Calculated properties

| Compound | Symmetry | Case | Method | Remark | Result |
|---|---|---|---|---|---|
| SnAu<sub>3</sub> | I4/mmm | - | r2SCAN+rVV10 | - | electronic DOS in a window of about ±0.2 eV centered on the Fermi energy 0.262 states/eV per atom; mean magnitude of the group velocity on the Fermi surface 9.394 10⁵ m/s |
| CaPb<sub>2</sub>B<sub>2</sub>Se<sub>6</sub> | C2/m | - | r²SCAN | - | average volume per atom 27.1 Å³/atom |
| Pt<sub>7</sub>Nb | Fm-3m | - | GGA-PBEsol | - | mass density 19.86 g/cm3; mean nearest-neighbour distance 2.783 angstrom; lattice parameter a 7.872 angstrom; avg. NN distance at the Pt site (12 neighbors) 2.783 angstrom |
| arsenic monosulfide | Cmc2<sub>1</sub> | - | PET-OMat-S (machine-learned potential) | doubtful: it includes the strain energy of another functional's geometry | E − E(C2/c) 242.5 meV per atom |
| Sn<sub>2</sub>CuZnO<sub>6</sub> | R3 | - | revTPSS | doubtful: it includes the strain energy of another functional's geometry | enthalpy of formation -1.39 eV per atom |
| ordered In<sub>0.5</sub>Ga<sub>0.5</sub>As | P3m1 | on the lattice of InGaSb2 | vdW-DF2 | without LO-TO splitting | highest-frequency Γ mode without LO–TO splitting 147 cm⁻¹ |
| Fe<sub>2</sub>RuTa | P4/mmm | - | GGA-PBEsol | - | mass density 12.71 g/cm3; mean nearest-neighbour distance 2.621 angstrom; lattice parameter a 3.707 angstrom; unit-cell parameter c 3.743 angstrom; avg. NN distance at the Ta site (12 neighbors) 2.630 angstrom |
| GeAt2 | P63mc | - | DSH | - | computed bandgap energy 1.93 eV |
| Al<sub>5</sub>Pt<sub>4</sub>Ir | P4/mmm | - | PET-OMat-S (machine-learned potential) | - | enthalpy of formation -0.93 eV per atom |
| ScBN<sub>2</sub> | R3m | - | GW (G0W0@HSE06) | - | computed bandgap energy 3.97 eV |
| AlAuB4 | P6/mmm | at 6 GPa | HSE | - | electronic DOS in a window of about ±0.2 eV centered on the Fermi energy 0.092 states/eV per atom |
| TaNb2W3Al2 | C2 | - | DFT-LDA | doubtful: it includes the strain energy of another functional's geometry | enthalpy of formation -0.11 eV per atom |
| Cd2HfO6Ti | R3 | - | N12 | doubtful | electron effective mass 1.50 m_e |
| RhTi<sub>8</sub> | I4/mmm | - | BEEF-vdW | - | average volume per atom 16.5 Å³/atom |
| Al7N3Sb2As2 | P1 | on the lattice of Ga7N3Sb2As2 | r²SCAN | - | median of the optical transition energies 4.267 eV |
| Ti<sub>8</sub>W | I4/mmm | - | r²SCAN | - | average volume per atom 17.0 Å³/atom |
| SrPt4Sn | F-43m | - | PET-OMAD-S (machine-learned potential) | - | enthalpy of formation -0.57 eV per atom |
| InCu<sub>6</sub>La<sub>2</sub> | P-3m1 | - | GGA-PBEsol | - | average volume per atom 17.7 Å³/atom |
| SrCaF4 | P4/mmm | -3% biaxial strain in the (001) plane | DD-RSH-CAM | - | computed minimum vertical band gap 13.29 eV |
| Cu<sub>4</sub>BaAs<sub>2</sub> | R-3m | +1.6% biaxial strain in the (0001) plane, other dimensions held | HSE | - | electronic DOS in a window of about ±0.2 eV centered on the Fermi energy 0.115 states/eV per atom |
| Zr<sub>2</sub>SrBaO<sub>6</sub> | Amm2 | +2% biaxial strain in the (100) plane, other dimensions held | rigid-ion Morse (force field) | doubtful | total energy per atom referenced to zero strain 15.58 meV per atom; mean biaxial stress (tension positive) 8.041 GPa |
| dimolybdenum trisulfide | P2<sub>1</sub>/m | +2.25% biaxial strain in the (001) plane, other dimensions held | r²SCAN | doubtful: the average over energy may be far from the value at the Fermi level itself, and can even change the other way | electronic DOS in a window of about ±0.2 eV centered on the Fermi energy 0.408 states/eV per atom |
| cubic rubidium lead trichloride | - | - | MACE-MPA-0 (machine-learned potential) | - | average volume per atom 37.5 Å³/atom |
| FeNiF6 | R-3 | - | r²SCAN | - | lattice parameter a 4.949 angstrom; mass density 4.086 g/cm3; mean nearest-neighbour distance 1.888 angstrom |